Computed values

| Formula | Space group | System | measured | Method | Remark | Result |
|---|---|---|---|---|---|---|
| CaMn2Sb2 | P-3m1 | at a (0001) biaxial strain of -2.4%, indices referred to the ordered structure's axes | - | DFT-PBEsol | doubtful | N(E) within ~0.4 eV of E_F 0.418 states/eV per atom |
| La3Mg | Pm-3m | - | - | optB88-vdW | - | N(E) within ~0.2 eV of E_F 1.257 states/eV per atom |
| fcc magnesium | - | neutral native Mg interstitial, 27-atom cell, μ_i = μ_i(pure element) | - | PET-OMat-S (machine-learned potential) | - | defect formation enthalpy ΔH_f 2.36 eV |
| B2 iron rhodium(110) | - | film 10.5 angstroms in thickness | - | DFT (LDA) | - | net magnetic moment μ 2.07 μB per atom |
| RbNaMg2F6 | P4/mmm | - | - | SevenNet-0 (machine-learned potential) | - | volume 13.2 Å³ per atom |
| Ga3Se2S | Cm | two-dimensional crystal, 2-layer stack | - | HSE06@PBE | - | theoretical VBM–CBM gap 2.36 eV |
| B20 PtAl | - | neutral H in an interstitial position, 32-atom cell, μ_i = μ_i(pure element) | - | DFT-PBE | - | defect formation enthalpy ΔH_f 0.84 eV |
| yttrium scandate | P2_1/m | - | YScO3 (amorphous): band gap = 6.0 eV (film) | GLLB-SC | - | theoretical VBM–CBM gap 7.42 eV |